Formula  Space group  Method  Remark  Theoretical energy difference ΔE (absorption onset minus band gap) [eV]  Direct-transition absorption onset at α = 10 × 10⁴ cm⁻¹ [eV]  Absorption coefficient at 589 nm from direct transitions [per μm]  Ideal solar cell efficiency for a 0.5 μm thick absorber with direct absorption only [%]
Fr$_{2}$PtPo$_{2}$  Immm, no. 71  r²SCAN+rVV10 shifted to the HSE06 gap  -  0.60  2.27  3.1  15.6
K$_{2}$NaNpSe$_{4}$  P2/m, no. 10  r²SCAN+rVV10 shifted to the HSE06 gap  -  0.24  1.39  9.6  25.0
Fr$_{4}$ZnAs$_{2}$  R$\bar{3}$m, no. 166  r²SCAN+rVV10 shifted to the HSE06 gap  -  1.05  2.30  5.2  9.3
RbPbCuF$_{6}$  Imma, no. 74  r²SCAN shifted to the HSE06 gap  -  0.55  3.51  1.1  20.1
KLiHgS$_{2}$  I$\bar{4}$m2, no. 119  r²SCAN shifted to the HSE06 gap  -  0.07  2.87  1.4  21.1
Ba$_{8}$V$_{7}$O$_{22}$  C2/m, no. 12  r²SCAN+U shifted to the HSE06 gap  -  0.50  2.18  0.00  13.8
CaMg2As2  P-3m1  r²SCAN shifted to the HSE06 gap  -  0.66  2.99  0.00  8.4
Li3NdEr2Se6  C2/m  r²SCAN shifted to the HSE06 gap  4f levels left out  1.10  3.50  0.00  1.4